Computed values

the aqueous cleavage of the Si-N bond of Si(NHSiH3)(OH)2-NHSiH3 (a cluster model of silicon nitride) by OH⁻ with N(CH3)4⁺, 3 further explicit waters, etchant at 1 mol/L, its parts already together, associative path by r2SCAN-D4/SMD//B3LYP-D4 (remark: this method missed its lab check) -> ΔGRC relative to isolated reactants (T = 25 °C) -21.4 kJ mol⁻¹, free energy of the Si–O bond-forming transition state TS1 relative to the isolated reactants at 25 °C 35.0 kJ mol⁻¹, ΔG of the first intermediate (adduct) vs. separated reactants at 25 °C 11.2 kJ mol⁻¹, relative Gibbs energy of TS2 (hydrogen transfer, 25 °C, separated reactants as zero) 32.6 kJ mol⁻¹, G(INT2, adduct) − G(separated reactants) at 25 °C 28.8 kJ mol⁻¹, Gibbs free energy of the product complex relative to the separated reactants at 25 °C -43.3 kJ mol⁻¹
the aqueous cleavage of the Ga-N bond of Ga(OH)2(H2O)-NH2 (a cluster model of GaN) by H3PO4, 3 further explicit waters, etchant at 1 mol/L, a path on which the metal first binds the new group by LC-ωPBE-D3(BJ)/SMD//B3LYP-D4 (remark: this method missed its lab check; includes the metal's uptake of water; the metal may hold too few waters) -> ΔGRC relative to isolated reactants (T = 25 °C) -1.7 kJ mol⁻¹, free energy of the Ga–O bond-forming transition state TS1 relative to the isolated reactants at 25 °C 13.7 kJ mol⁻¹
Ge–H bond of GeH(SiH3)2–H, a SiGe cluster model, cleaved by water with H3PO4 assisting, in water, direct reaction in 1 M etchant without forming an adduct, 3 extra explicit solvent waters by ωB97M-V/SMD//B3LYP-D4 (remark: this method missed its lab check) -> ΔGRC relative to isolated reactants (T = 25 °C) 30.6 kJ mol⁻¹, transition-state Gibbs energy with respect to the separated reactants at 25 °C (Ge-O bond forming, Ge-H bond breaking, hydrogen transfer) 149.7 kJ mol⁻¹, Gibbs free energy of the product complex relative to the separated reactants at 25 °C 35.4 kJ mol⁻¹
oxidative attack of aqueous H2O2, together with HCl, on the Ge–Si bond of the SiGe model cluster GeH3-SiH3, concerted oxidation pathway, 3 extra explicit waters, 1 mol L⁻¹ pre-associated etchant by ωB97M-V/C-PCM//B3LYP-D4 (remark: this method missed its lab check) -> ΔGRC relative to isolated reactants (T = 25 °C) 40.1 kJ mol⁻¹, Gibbs free energy of activation from the separated reactants, Ge–O and Si–O forming, Ge–Si and O–O breaking, 2 H transferred, T = 25 °C 143.3 kJ mol⁻¹, Gibbs free energy of the product complex relative to the separated reactants at 25 °C -405.8 kJ mol⁻¹
cleavage of the Si–Ge bond by aqueous F⁻ in the Si(GeH3)(OH)2-GeH3 cluster model of SiGe, 6 additional explicit water molecules, 1 M etchant, associative mechanism by ωB97M-V/C-PCM//B3LYP-D4 (remark: this method missed its lab check) -> ΔGRC relative to isolated reactants (T = 25 °C) 2.1 kJ mol⁻¹, free energy of the Si–F bond-forming transition state TS1 relative to the isolated reactants at 25 °C 24.5 kJ mol⁻¹, ΔG of the first intermediate (adduct) vs. separated reactants at 25 °C 3.6 kJ mol⁻¹, free energy of the second transition state (Si–Ge bond breaking) relative to the isolated reactants at 25 °C 15.0 kJ mol⁻¹, second-intermediate free energy referenced to the free reactants (bond broken, entering group bonded to the centre, 25 °C) -7.1 kJ mol⁻¹, Gibbs free energy of TS3 (H transfer) relative to the separated reactants at 25 °C -2.6 kJ mol⁻¹
the aqueous cleavage of the Si-O bond of Si(CH3)2(OH)-OSiH3 (a cluster model of a low-k organosilicate) by HF with H3O⁺, 3 further explicit waters, etchant at 1 mol/L, its parts already together, direct path with no adduct by ωB97M-V/SMD//B3LYP-D4 (remark: this method missed its lab check) -> ΔGRC relative to isolated reactants (T = 25 °C) 21.2 kJ mol⁻¹, free-energy barrier from the separated reactants at 25 °C for forming Si–F and breaking Si–O with 2 H transfers 81.5 kJ mol⁻¹
reaction Si(OH)3-SiH2F + HF2⁻ (Si-Si cleavage, aqueous, Si cluster model), 3 additional explicit water molecules, 1 M etchant, associative mechanism by ωB97M-V/C-PCM//B3LYP-D4 (remark: this method missed its lab check) -> ΔGRC relative to isolated reactants (T = 25 °C) 7.5 kJ mol⁻¹, free energy of the Si–F bond-forming transition state TS1 relative to the isolated reactants at 25 °C 40.6 kJ mol⁻¹, ΔG of the first intermediate (adduct) vs. separated reactants at 25 °C 17.6 kJ mol⁻¹, relative Gibbs energy of TS2 (Si-Si cleavage, 25 °C, separated reactants = 0) 53.6 kJ mol⁻¹, second-intermediate free energy referenced to the free reactants (bond broken, entering group bonded to the centre, 25 °C) 27.9 kJ mol⁻¹, Gibbs free energy of TS3 (H transfer) relative to the separated reactants at 25 °C 35.5 kJ mol⁻¹
aqueous-phase Ge-O bond scission by HF in the SiGe oxide model cluster Ge(OH)3-OSiH3, +1 explicit H2O, [etchant] = 1 M, associative route by ωB97M-V/C-PCM//B3LYP-D4 (remark: this method missed its lab check) -> ΔGRC relative to isolated reactants (T = 25 °C) 27.6 kJ mol⁻¹, first transition-state Gibbs energy referenced to infinitely separated reactants (germanium–fluorine bond formation and 2 hydrogen transfers, 25 °C) 44.8 kJ mol⁻¹, ΔG(TS2, 2 H transfers) vs. separated reactants at 25 °C 41.7 kJ mol⁻¹, G(INT2, adduct) − G(separated reactants) at 25 °C 16.4 kJ mol⁻¹, Gibbs free energy change from the isolated reactants to transition state 3 (germanium–oxygen bond scission) at 25 °C 21.7 kJ mol⁻¹, Gibbs free energy of the product complex relative to the separated reactants at 25 °C 20.9 kJ mol⁻¹
cleavage of the Si–O bond by aqueous F⁻ in the SiH2(GeH3)-OH cluster model of SiGe, 3 additional explicit water molecules, 1 M etchant, associative mechanism by LC-ωPBE-D3(BJ)/SMD//B3LYP-D4 (remark: this method missed its lab check) -> ΔGRC relative to isolated reactants (T = 25 °C) 23.9 kJ mol⁻¹, G(adduct intermediate) − G(separated reactants) at 25 °C 38.1 kJ mol⁻¹
oxidative attack of aqueous H2O2, together with HCl, on the Ge–Si bond of the SiGe model cluster GeH(SiH3)(OH)-SiH3, 3 extra waters included explicitly, relative to the preassociated etchant at 1 M, multistep oxidation path by LC-ωPBE-D3(BJ)/SMD//B3LYP-D4 (remark: this method missed its lab check) -> ΔGRC relative to isolated reactants (T = 25 °C) 10.4 kJ mol⁻¹, first transition-state Gibbs energy referenced to infinitely separated reactants (silicon–oxygen bond formation and 2 hydrogen transfers, 25 °C) 84.4 kJ mol⁻¹, free energy ΔG of the first reaction intermediate (scissile bond intact) relative to the separate reactants at 25 °C 72.5 kJ mol⁻¹, free energy of the second transition state (Ge–Si bond breaking) relative to the isolated reactants at 25 °C 107.6 kJ mol⁻¹, free energy of INT2 (bond broken, no replacement group bound) with respect to the isolated reactants at 25 °C 73.8 kJ mol⁻¹, Gibbs energy of the third transition state relative to the separated reactants (Ge-O forms, O-O breaks and H transfer, 25 °C) 116.1 kJ/mol
the aqueous cleavage of the Si-O bond of Si(OSiH3)(OH)2-OSiH3 (a cluster model of SiO2) by H3PO4, 6 further explicit waters, etchant at 1 mol/L, associative path by ωB97M-V/C-PCM//B3LYP-D4 (remark: this method missed its lab check) -> ΔGRC relative to isolated reactants (T = 25 °C) 34.9 kJ mol⁻¹, free energy of the Si–O bond-forming transition state TS1 relative to the isolated reactants at 25 °C 78.5 kJ mol⁻¹, ΔG of the first intermediate (adduct) vs. separated reactants at 25 °C 64.5 kJ mol⁻¹, relative Gibbs energy of TS2 (hydrogen transfer, 25 °C, separated reactants as zero) 77.2 kJ mol⁻¹, G(INT2, adduct) − G(separated reactants) at 25 °C 64.1 kJ mol⁻¹, Gibbs free energy change from the isolated reactants to transition state 3 (silicon–oxygen bond scission) at 25 °C 80.5 kJ mol⁻¹
wet-etch step in which HF and H3O⁺ in water jointly break the Ge-Si bond of the SiGe cluster model GeH(SiH3)(OH)-SiH3, direct mechanism with no adduct intermediate, 3 additional explicit waters, preformed etchant complex at 1 mol/L by ωB97M-V/SMD//B3LYP-D4 (remark: this method missed its lab check) -> ΔGRC relative to isolated reactants (T = 25 °C) 10.0 kJ mol⁻¹, free-energy barrier from the separated reactants at 25 °C for forming Ge–F and breaking Ge–Si with 3 H transfers 152.8 kJ mol⁻¹, Gibbs free energy of the product complex relative to the separated reactants at 25 °C -16.1 kJ mol⁻¹
B–O bond cleavage in B(OH)2-OSi(OH)3 (a borosilicate glass cluster model) by HF2⁻ in aqueous solution, no extra explicit H2O, [etchant] = 1 M, associative mechanism by ωB97M-V/SMD//B3LYP-D4 (remark: this method missed its lab check; with so few waters the separated reactants lie too high, so the etchant seems too reactive) -> ΔGRC relative to isolated reactants (T = 25 °C) -11.1 kJ mol⁻¹, G(TS1) − G(separated reactants) for B–F bond formation with H transfer at 25 °C 18.6 kJ mol⁻¹, G(adduct intermediate) − G(separated reactants) at 25 °C -12.8 kJ mol⁻¹, Gibbs free energy ΔG at 25 °C of the second transition state, in which the B–O bond breaks and H is transferred, referenced to infinitely separated reactants 42.8 kJ mol⁻¹, Gibbs free energy of the product complex relative to the separated reactants at 25 °C -31.1 kJ mol⁻¹
Si–Ge oxidation reaction between HO2⁻ and the Si(GeH3)(OH)2–GeH3 molecular cluster model of SiGe in aqueous solution, 2 additional explicit water molecules, 1 M etchant, stepwise oxidation by ωB97M-V/SMD//B3LYP-D4 (remark: this method missed its lab check) -> ΔGRC relative to isolated reactants (T = 25 °C) -4.8 kJ mol⁻¹, G(adduct intermediate) − G(separated reactants) at 25 °C -6.4 kJ mol⁻¹, ΔG(isolated reactants → TS2) at 25 °C (Ge-O formation, Si-Ge and O-O cleavage and H transfer in TS2) 14.5 kJ mol⁻¹, Gibbs free energy of the product complex relative to the separated reactants at 25 °C -472.8 kJ mol⁻¹
the aqueous cleavage of the Si-O bond of Si(OSiH3)3-OSiH3 (a cluster model of SiO2) by HF2⁻ with NH4⁺, 3 further explicit waters, etchant at 1 mol/L, its parts already together, associative path by ωB97M-V/C-PCM//B3LYP-D4 (remark: this method missed its lab check) -> ΔGRC relative to isolated reactants (T = 25 °C) 42.5 kJ mol⁻¹, free energy of the Si–F bond-forming transition state TS1 relative to the isolated reactants at 25 °C 64.8 kJ mol⁻¹, G(adduct intermediate) − G(separated reactants) at 25 °C 46.0 kJ mol⁻¹, Gibbs free energy of TS2 (Si–O bond cleavage with 2 H transfers) relative to the separated reactants at 25 °C 69.2 kJ mol⁻¹, Gibbs free energy of the product complex relative to the separated reactants at 25 °C 21.9 kJ mol⁻¹
Ge–Si oxidation reaction between ClO⁻ and the Ge(SiH3)2(OH)–SiH3 molecular cluster model of SiGe in aqueous solution, 3 additional explicit water molecules, 1 M etchant, stepwise oxidation by r2SCAN-D4/SMD//B3LYP-D4 (remark: this method missed its lab check) -> ΔGRC relative to isolated reactants (T = 25 °C) 15.2 kJ mol⁻¹, free energy of the Si–O bond-forming transition state TS1 relative to the isolated reactants at 25 °C 33.9 kJ mol⁻¹, ΔG of the pre-cleavage intermediate measured from the separated reactants at 25 °C 17.2 kJ mol⁻¹, Gibbs energy of the second transition state relative to the separated reactants (Ge-O forms, Ge-Si breaks and O-Cl breaks, 25 °C) 12.1 kJ/mol, Gibbs free energy of the product complex relative to the separated reactants at 25 °C -395.4 kJ mol⁻¹
aqueous hydrolysis of the silicon model compound Si(SiH3)F2-SiH3 at the Si-Si bond, direct path (no adduct), 1 extra explicit water, pure water by PBE0-D3(BJ)/SMD//B3LYP-D4 (remark: this method missed its lab check) -> ΔGRC relative to isolated reactants (T = 25 °C) 21.1 kJ mol⁻¹, Gibbs energy of the transition state relative to the separated reactants (Si-O forming, Si-Si breaking and H transfer, 25 °C) 108.3 kJ mol⁻¹, Gibbs free energy of the product complex relative to the separated reactants at 25 °C -87.2 kJ mol⁻¹
Ge–Ge bond oxidation in Ge(OH)2F-GeH3 (a germanium cluster model) by H2O2 in aqueous solution, 3 additional explicit water molecules, 1 M etchant, stepwise oxidation by r2SCAN-D4/SMD//B3LYP-D4 (remark: this method missed its lab check) -> ΔGRC relative to isolated reactants (T = 25 °C) 16.8 kJ mol⁻¹, G(adduct intermediate) − G(separated reactants) at 25 °C 31.2 kJ mol⁻¹, Gibbs free energy of TS2 (Ge–O formation, Ge–Ge and O–O cleavage, H transfer) relative to the separated reactants at 25 °C 59.7 kJ mol⁻¹, Gibbs free energy of the product complex relative to the separated reactants at 25 °C -341.2 kJ mol⁻¹
Si–Si bond cleavage in the silicon cluster model SiH(SiH3)(OH)-SiH3 by HF2⁻ in the presence of NH4⁺ in aqueous solution, extra explicit H2O: 3, etchant: 1 mol/L, preassociated, mechanism: associative by PBE0-D3(BJ)/SMD//B3LYP-D4 (remark: this method missed its lab check) -> ΔGRC relative to isolated reactants (T = 25 °C) 16.1 kJ mol⁻¹, first transition-state Gibbs energy referenced to infinitely separated reactants (silicon–fluorine bond formation and 2 hydrogen transfers, 25 °C) 61.2 kJ mol⁻¹, G(adduct intermediate) − G(separated reactants) at 25 °C 39.4 kJ mol⁻¹, G_rel of TS2 (Si–Si scission + 3 H transfers, 25 °C, zero at isolated reactants) 82.8 kJ mol⁻¹, Gibbs free energy of the product complex relative to the separated reactants at 25 °C -72.6 kJ mol⁻¹
the aqueous oxidation of the Al-N bond of Al(OH)2(H2O)-NH2 (a cluster model of AlN) by H2O2, 3 further explicit waters, etchant at 1 mol/L, multistep oxidation by PBE0-D3(BJ)/SMD//B3LYP-D4 (remark: this method missed its lab check; includes the metal's uptake of water; the metal may hold too few waters) -> ΔGRC relative to isolated reactants (T = 25 °C) 5.5 kJ mol⁻¹, first transition-state Gibbs energy referenced to infinitely separated reactants (aluminum–oxygen bond formation and 2 hydrogen transfers, 25 °C) 42.7 kJ mol⁻¹, ΔG(INT) relative to isolated reactants (bond unbroken, new metal-bound group other than H₂O, T = 25 °C) 22.1 kJ mol⁻¹, ΔG(isolated reactants → TS2) at 25 °C (N-O formation, Al-N and O-O cleavage and H transfer in TS2) 134.6 kJ mol⁻¹, Gibbs free energy of the product complex relative to the separated reactants at 25 °C -99.8 kJ mol⁻¹
the aqueous cleavage of the Si-N bond of Si(OH)3-NHSiH3 (a cluster model of silicon nitride) by acid hydrolysis with H3O⁺, 4 further explicit waters, etchant at 1 mol/L, associative path by PBE0-D3(BJ)/SMD//B3LYP-D4 (remark: this method missed its lab check) -> ΔGRC relative to isolated reactants (T = 25 °C) 13.5 kJ mol⁻¹, free energy of the Si–O bond-forming transition state TS1 relative to the isolated reactants at 25 °C 35.5 kJ mol⁻¹, ΔG of the first intermediate (adduct) vs. separated reactants at 25 °C 12.7 kJ mol⁻¹, G(INT2, adduct) − G(separated reactants) at 25 °C 26.4 kJ mol⁻¹, Gibbs free energy change from the isolated reactants to transition state 3 (silicon–nitrogen bond scission) at 25 °C 31.5 kJ mol⁻¹, Gibbs free energy of the product complex relative to the separated reactants at 25 °C -36.4 kJ mol⁻¹
the aqueous oxidation of the Si-Si bond of SiHF2-SiH3 (a cluster model of silicon) by ClO⁻, 3 further explicit waters, etchant at 1 mol/L, multistep oxidation by LC-ωPBE-D3(BJ)/SMD//B3LYP-D4 (remark: this method missed its lab check) -> ΔGRC relative to isolated reactants (T = 25 °C) 28.8 kJ mol⁻¹, ΔG of the first intermediate (adduct) vs. separated reactants at 25 °C 17.7 kJ mol⁻¹, G(INT2, adduct) − G(separated reactants) at 25 °C -10.8 kJ mol⁻¹, Gibbs energy of the third transition state relative to the separated reactants (Si-O forms, Si-Si breaks and O-Cl breaks, 25 °C) 30.2 kJ/mol, Gibbs free energy of the product complex relative to the separated reactants at 25 °C -495.0 kJ mol⁻¹
Si–O bond cleavage in the tin silicate cluster model SiF3–OSn(OH)3 by F⁻ in aqueous solution, 3 additional explicit water molecules, 1 M etchant, associative mechanism by ωB97M-V/SMD//B3LYP-D4 (remark: this method missed its lab check; includes the metal's uptake of water; the metal may hold too few waters; forms with a further bridge, which can be much lower, were left out) -> ΔGRC relative to isolated reactants (T = 25 °C) -46.7 kJ mol⁻¹, free energy of the Si–F bond-forming transition state TS1 relative to the isolated reactants at 25 °C -37.9 kJ mol⁻¹, ΔG of the first intermediate (adduct) vs. separated reactants at 25 °C -59.6 kJ mol⁻¹, ΔG(TS2, 2 H transfers) vs. separated reactants at 25 °C -30.9 kJ mol⁻¹, G(INT2, adduct) − G(separated reactants) at 25 °C -54.3 kJ mol⁻¹, ΔG(TS3, Si–O formation) vs. separated reactants at 25 °C -39.8 kJ mol⁻¹
aqueous Si-Ge scission with HF2⁻ as the etching species (Si(OH)3-Ge(SiH3)3 cluster for SiGe), 3 additional explicit water molecules, 1 M etchant, associative mechanism by ωB97M-V/C-PCM//B3LYP-D4 (remark: this method missed its lab check) -> ΔGRC relative to isolated reactants (T = 25 °C) 6.5 kJ mol⁻¹, G(TS1) − G(separated reactants) for Si–F bond formation with H transfer at 25 °C 52.0 kJ mol⁻¹, ΔG of the first intermediate (adduct) vs. separated reactants at 25 °C 25.4 kJ mol⁻¹, second-intermediate free energy referenced to the free reactants (bond broken, entering group bonded to the centre, 25 °C) -14.0 kJ mol⁻¹, Gibbs free energy of TS3 (H transfer) relative to the separated reactants at 25 °C 17.2 kJ mol⁻¹, Gibbs free energy of the product complex relative to the separated reactants at 25 °C -83.8 kJ mol⁻¹
oxidation of Si(OSiH3)2(OH)-CH3 (a cluster model of low-k organosilicate glass, OSG) at the Si-C bond by H2O2 in the presence of F⁻ in water, 3 extra waters included explicitly, relative to the preassociated etchant at 1 M, multistep oxidation path by PBE0-D3(BJ)/SMD//B3LYP-D4 (remark: this method missed its lab check) -> ΔGRC relative to isolated reactants (T = 25 °C) 13.1 kJ mol⁻¹, G(adduct intermediate) − G(separated reactants) at 25 °C 74.6 kJ mol⁻¹, ΔG of TS2 relative to the separated reactants (C–O formation, Si–C and O–O cleavage, H transfer, 25 °C) 145.4 kJ mol⁻¹, Gibbs free energy of the product complex relative to the separated reactants at 25 °C -324.2 kJ mol⁻¹
aqueous Al-Sb scission with HBr as the etching species (AlCl2(H2O)-SbH2 cluster for AlSb), direct mechanism with no adduct intermediate, 3 additional explicit waters, preformed etchant complex at 1 mol/L by ωB97M-V/SMD//B3LYP-D4 (remark: this method missed its lab check; includes the metal's uptake of water; the metal may hold too few waters) -> ΔGRC relative to isolated reactants (T = 25 °C) 13.4 kJ mol⁻¹, free energy of activation for step 1 (hydrogen transfer) relative to the separate reactants at 25 °C 47.2 kJ mol⁻¹, Gibbs energy of the reaction intermediate referenced to the infinitely separated reactants (bond still intact, nothing newly coordinated to the metal except water, 25 °C) -65.6 kJ mol⁻¹, ΔG of TS2 relative to the separated reactants (Al–Br formation and Al–Sb cleavage, 25 °C) -9.0 kJ mol⁻¹, Gibbs free energy of the product complex relative to the separated reactants at 25 °C -68.6 kJ mol⁻¹
aqueous Hf-O scission with HF2⁻ as the etching species (HfF3-OHf(OH)3 cluster for HfO2), 3 additional explicit water molecules, 1 M etchant, pathway in which the metal first binds the incoming group by r2SCAN-D4/SMD//B3LYP-D4 (remark: this method missed its lab check; includes the metal's uptake of water; the metal may hold too few waters; forms with a further bridge, which can be much lower, were left out) -> ΔGRC relative to isolated reactants (T = 25 °C) -107.5 kJ mol⁻¹, G(TS1) − G(separated reactants) for Hf–F bond formation with H transfer at 25 °C -81.9 kJ mol⁻¹, free energy of intermediate 1 (bond not yet cleaved, new ligand other than water bound to the metal) at 25 °C with respect to the separated reactants -176.9 kJ mol⁻¹, ΔG(TS2, Hf–F formation + H transfer) vs. separated reactants at 25 °C -137.3 kJ mol⁻¹, relative free energy of the bond-intact second intermediate bearing a new non-aqua ligand on the metal (25 °C, sum of isolated reactants set to zero) -201.0 kJ mol⁻¹, Gibbs free energy change from the isolated reactants to transition state 3 (hafnium–oxygen bond scission) at 25 °C -147.0 kJ mol⁻¹
Si-O hydrolysis of Si(OH)3-OAl(OH)2(H2O) (Al silicate cluster) aided by H3PO4(aq), 3 additional explicit water molecules, 1 M etchant, associative mechanism by r2SCAN-D4/SMD//B3LYP-D4 (remark: this method missed its lab check; includes the metal's uptake of water; the metal may hold too few waters; forms with a further bridge, which can be much lower, were left out) -> ΔGRC relative to isolated reactants (T = 25 °C) -41.1 kJ mol⁻¹, G(TS1) − G(separated reactants) for Si–O bond formation with H transfer at 25 °C 27.1 kJ mol⁻¹, ΔG of the first intermediate (adduct) vs. separated reactants at 25 °C 23.6 kJ mol⁻¹, relative Gibbs energy of TS2 (hydrogen transfer, 25 °C, separated reactants as zero) 36.8 kJ mol⁻¹, G(INT2, adduct) − G(separated reactants) at 25 °C 12.3 kJ mol⁻¹, Gibbs free energy change from the isolated reactants to transition state 3 (silicon–oxygen bond scission) at 25 °C 21.2 kJ mol⁻¹
aqueous oxidation of the Si-Si bond of SiH-Si at a corner of a ten-atom cage cut from silicon and capped with H, as on a (111) face (a cluster model of silicon) by H2O2 with F⁻, 3 extra waters included explicitly, relative to the preassociated etchant at 1 M, multistep oxidation path by PBE0-D3(BJ)/SMD//B3LYP-D4 (remark: this method missed its lab check) -> ΔGRC relative to isolated reactants (T = 25 °C) 27.7 kJ mol⁻¹, first transition-state Gibbs energy referenced to infinitely separated reactants (silicon–oxygen bond formation and 2 hydrogen transfers, 25 °C) 82.5 kJ mol⁻¹, ΔG of the pre-cleavage intermediate measured from the separated reactants at 25 °C 70.9 kJ mol⁻¹, Gibbs energy at 25 °C of the 2nd TS (forming bond Si–O, breaking bonds Si–Si and O–O, 4 hydrogen transfers) minus that of the separated reactants 94.5 kJ mol⁻¹, Gibbs free energy of the product complex relative to the separated reactants at 25 °C -407.3 kJ mol⁻¹
aqueous cleavage of the Ti-N bond of Ti(OOH)(OH)2-NHTi(OH)3 (a cluster model of titanium nitride in peroxide) by OH⁻, hydrolytic pathway, 1 M etchant, 3 added explicit waters by ωB97M-V/SMD//B3LYP-D4 (remark: this method missed its lab check; includes the metal's uptake of water; the metal may hold too few waters; forms with a further bridge, which can be much lower, were left out) -> ΔGRC relative to isolated reactants (T = 25 °C) -50.5 kJ mol⁻¹
hydrolysis of the Ge-Ge bond in GeH2(GeH3)-GeH3 (a cluster model of germanium) in aqueous solution, direct reaction in pure water with 2 more waters included explicitly, no intermediate adduct by LC-ωPBE-D3(BJ)/SMD//B3LYP-D4 (remark: this method missed its lab check) -> ΔGRC relative to isolated reactants (T = 25 °C) 21.7 kJ mol⁻¹, relative Gibbs free energy of transition state 1 at 25 °C (Ge–O bond making, Ge–Ge bond breaking and H transfer, separated reactants = 0) 191.8 kJ mol⁻¹, Gibbs free energy change from the separated reactants to the bond-cleaved intermediate bearing a new group on the central atom at 25 °C 184.1 kJ mol⁻¹, Gibbs free energy of the product complex relative to the separated reactants at 25 °C 42.0 kJ mol⁻¹
the aqueous cleavage of the In-N bond of InF2(H2O)-NHIn(OH)2(H2O) (a cluster model of InN) by F⁻, 3 further explicit waters, etchant at 1 mol/L, a path on which the metal first binds the new group by ωB97M-V/SMD//B3LYP-D4 (remark: this method missed its lab check; includes the metal's uptake of water; the metal may hold too few waters; forms with a further bridge, which can be much lower, were left out) -> ΔGRC relative to isolated reactants (T = 25 °C) -42.0 kJ mol⁻¹, free energy of the In–F bond-forming transition state TS1 relative to the isolated reactants at 25 °C -12.3 kJ mol⁻¹, ΔG(INT) relative to isolated reactants (bond unbroken, new metal-bound group other than H₂O, T = 25 °C) -51.2 kJ mol⁻¹, free energy of the second transition state (In–N bond breaking) relative to the isolated reactants at 25 °C 25.4 kJ mol⁻¹, Gibbs free energy of the product complex relative to the separated reactants at 25 °C -57.3 kJ mol⁻¹